Simulation summary

Compound; Case; Functional; Remark; Result
surface reaction SiH₃SiH(a) → SiH₃(a) + SiH(a) on Si-terminated MnP-structured RhSi(011) (axes b < a < c); -; RPBE//rev-vdW-DF2; -; activation energy from the adsorbed reactant 0.65 eV
BO_ads → B_ads + O_ads on CoAl(110), Al/Co-terminated; -; rev-vdW-DF2; this method missed its lab check; activation energy from the adsorbed reactant 1.46 eV
CH₂C(CH₂)NH₂* → CH₂C(CH)NH₂* + H* on the Mo/N-terminated β-Mo₂N(001) surface; -; rev-vdW-DF2; "this method missed its lab check; the program warned about an electronic state"; activation energy from the adsorbed reactant 0.51 eV
formation of EtCp_ads and H_ads from EtCpH_ads on the Ru(10-15) slab; EtCpH: 1-ethylcyclopentadiene; optB88-vdW//rev-vdW-DF2; the same calculation in rev-vdW-DF2 missed its lab check; "activation energy from the adsorbed reactant 0.60 eV; energy of the activated complex relative to the reactant in the gas phase -2.36 eV"
elementary step cyclo[CH(SiCl)CHCHCHCH]* ⟶ cyclo[CH(Si)CHCHCHCH]* + Cl* on the Si-terminated (111) facet of TiSi₂ in the C54 structure; -; r²SCAN+rVV10//rev-vdW-DF2; the same calculation in rev-vdW-DF2 missed its lab check; activation energy from the adsorbed reactant 0.78 eV
decomposition N(CH₃)₂* → CH₃NCH₂* + H* over Si-terminated PtSi(011), indexed with b < a < c; -; optB88-vdW//rev-vdW-DF2; the same calculation in rev-vdW-DF2 missed its lab check; activation energy from the adsorbed reactant 0.81 eV
dissociation of adsorbed CH₂N into adsorbed CH₂ and N on the Co/Si-terminated CoSi(100) surface; -; RPBE//rev-vdW-DF2; -; activation energy from the adsorbed reactant 1.55 eV
surface reaction Mo(OH)Cl₄_ads → MoCl₄_ads + OH_ads over Mo(110); -; rev-vdW-DF2; this method missed its lab check; activation energy from the adsorbed reactant 0.30 eV
the reaction CH3C(CH2)NH2* → CH2C(CH2)NH2* + H* on Cu(111); -; rev-vdW-DF2; this method missed its lab check; "activation energy from the adsorbed reactant 1.14 eV; energy of the activated complex relative to the reactant in the gas phase 0.29 eV"
surface reaction SiI₃CH₃_ads → CH₃_ads + SiI₃_ads on tetragonal MoSi₂(112), Si termination; -; rev-vdW-DF2; "this method missed its lab check; the surface itself rearranges; only an estimate, as no saddle converged; further bonds break past the saddle"; "activation energy from the adsorbed reactant 0.24 eV; energy of the activated complex relative to the reactant in the gas phase -0.54 eV"
the reaction CH2CO* → CH2* + CO* on Ni(111); -; rev-vdW-DF2; this method missed its lab check; "activation energy from the adsorbed reactant 0.31 eV; energy of the activated complex relative to the reactant in the gas phase -1.09 eV"
SiH₂Cl(ads) → SiH₂(ads) + Cl(ads) on NiSi(010) (Ni/Si termination, b < a < c); -; optB88-vdW//rev-vdW-DF2; the same calculation in rev-vdW-DF2 missed its lab check; activation energy from the adsorbed reactant 0.04 eV
OSiO(ads) → SiO(ads) + O(ads) on Si-terminated CoSi₂(111); -; rev-vdW-DF2; this method missed its lab check; activation energy from the adsorbed reactant 1.37 eV
reaction Ti(CH3CH(CH3)O)(NH)* → Ti(CH3CH(CH3)O)N* + H* on N/Ti-terminated TiN(100); -; r²SCAN+rVV10//rev-vdW-DF2; "the same calculation in rev-vdW-DF2 missed its lab check; the barrier may be too low, as DFT didn't follow the whole path"; activation energy from the adsorbed reactant 0.98 eV
surface reaction CH₃N(CH)CH_ads → CH₃NCH_ads + CH_ads over Ir(111); -; rev-vdW-DF2; this method missed its lab check; activation energy from the adsorbed reactant 0.89 eV
CH₂CC(ads) → CHCC(ads) + H(ads) on Si-terminated Mo₅Si₃(110); -; r²SCAN+rVV10//rev-vdW-DF2; the same calculation in rev-vdW-DF2 missed its lab check; activation energy from the adsorbed reactant 1.14 eV
the reaction CH3CH(CH2)CH2* → CH3C(CH2)CH2* + H* on Al/Ir-terminated IrAl(110); -; r²SCAN+rVV10//rev-vdW-DF2; the same calculation in rev-vdW-DF2 missed its lab check; activation energy from the adsorbed reactant 0.64 eV
CoCl₂(ads) → CoCl(ads) + Cl(ads) on the Co(0001) surface; -; RPBE//rev-vdW-DF2; it probably has a faster way to split; "activation energy from the adsorbed reactant 0.29 eV; energy of the activated complex relative to the reactant in the gas phase -1.71 eV"
cyclo[C(CHCH₂)CHCHCHCH]* → cyclo[C(CCH₂)CHCHCHCH]* + H* on δ-Ni₂Si(100) with Ni termination, lattice axes ordered b < a < c; -; rev-vdW-DF2; this method missed its lab check; activation energy from the adsorbed reactant 1.10 eV
CH₃C* → CH₃* + C* on Al/Ni-terminated NiAl(110); -; rev-vdW-DF2; this method missed its lab check; activation energy from the adsorbed reactant 1.44 eV
reaction Ta((CH3)3CN)(N(CH3)2)2* → Ta((CH3)3CN)(N(CH3)2)* + N(CH3)2* on Al-terminated Al3Ta(110); -; RPBE//rev-vdW-DF2; -; activation energy from the adsorbed reactant 0.74 eV
reaction Rh(acac)(CO)2* → Rh(CH3C(O)CHC(CH2)O)(CO)2* + H* on Rh(111) precovered with 23.5 B per nm²; 1.57 nm² cell, acac: acetylacetonate; rev-vdW-DF2; "this method missed its lab check on clean surfaces' barriers; the surface itself rearranges; the layer has a lower arrangement that the search missed; the barrier may be too high, as the path starts above the reactants' lowest state; the search may have missed a lower arrangement of the layer"; activation energy from the adsorbed reactant 2.23 eV
WOI₂(ads) → WI₂(ads) + O(ads) on the W(110) surface; -; RPBE//rev-vdW-DF2; further bonds break past the saddle; activation energy from the adsorbed reactant 0.66 eV
CHNH(ads) → CNH(ads) + H(ads) on TiSi(210) (Si termination, b < c < a setting); -; RPBE//rev-vdW-DF2; -; activation energy from the adsorbed reactant 0.88 eV
the reaction CH3C(C)CH* → CH3CC* + CH* on Si-terminated TaSi2(10-12); -; rev-vdW-DF2; this method missed its lab check; activation energy from the adsorbed reactant 1.61 eV
reaction Hacac* → acac* + H* on Ru/Si-terminated CsCl-type RuSi(110); Hacac: acetylacetone (enol), acac: acetylacetonate; rev-vdW-DF2; this method missed its lab check; "activation energy from the adsorbed reactant 0.69 eV; energy of the activated complex relative to the reactant in the gas phase -0.20 eV"
AlBrCl₂* → AlCl₂* + Br* step on the Al-terminated γ-TiAl(110) slab; -; r²SCAN+rVV10//rev-vdW-DF2; "the same calculation in rev-vdW-DF2 missed its lab check; the slab's lower magnetic state isn't used"; "activation energy from the adsorbed reactant 0.17 eV; energy of the activated complex relative to the reactant in the gas phase -1.99 eV"
reaction Al(dmap)(CH3)2* → Al(CH3)2* + dmap* on Al-terminated θ-CuAl2(001); dmap: 1-dimethylamino-2-propoxide; rev-vdW-DF2; this method missed its lab check; "activation energy from the adsorbed reactant 0.92 eV; energy of the activated complex relative to the reactant in the gas phase -0.73 eV"
reaction Ru(CH3NC(CH3)NCH2)(Me-amd)(CO)2* → Ru(Me-amd)(CO)2* + CH3NC(CH3)NCH2* on Al-terminated RuAl(100); Me-amd: N,N'-dimethylacetamidinate; RPBE//rev-vdW-DF2; -; activation energy from the adsorbed reactant 0.02 eV
the reaction CNH* → NH* + C* on Si-terminated ZrSi2(021) (axes c < a < b); -; rev-vdW-DF2; this method missed its lab check; activation energy from the adsorbed reactant 0.85 eV